DFT results

rev-vdW-DF2 gives the (001) surface of Ba2TaN3 (C2/c) (19.7 Å film) (remark: doubtful: it includes the strain energy of another functional's geometry) a γ_surf of 0.88 J m-2.
vdW-DF-cx predicts that a (110)-oriented surface of tetragonal Y₂ZnIn (P4/mmm) (12.7 Å film) (remark: doubtful: it includes the strain energy of another functional's geometry) has a γ_surf of 1.26 J m-2.
DFT-PBEsol gives a (11-20)-oriented surface of trigonal Ca₂Ni₃CuSi₂ (P3m1) (6.0 Å film) a γ_surf of 1.55 J m-2.
DFT-PBEsol predicts that the (001) surface of PdGeBi (C2/m) (15.0 Å film) has a γ_surf of 0.66 J m-2.